C on Si's site near the interface of nitrided SiO2 on the polar faces of 4H-SiC, 0.9 Å into the amorphous SiO2 from interface 2, the C face, (000-1), of 4H-SiC against nitrided SiO2, at a site bonded to 1 C + 3 O
functional: HSE
remark: one site in one model; one charge is only metastable; includes a wider rearrangement of the stack; its depth differs with its charge; this method missed its lab check; includes rebonding
E_opt(+1 → 0) above E_V of 4H-SiC: 1.69 eV
ionic relaxation energy in charge state 0 after a vertical transition from charge state +1: 2.21 eV
ΔQ = (Σ m_i ΔR_i²)^½ between charge states +1 and 0: 16.2 amu^½ Å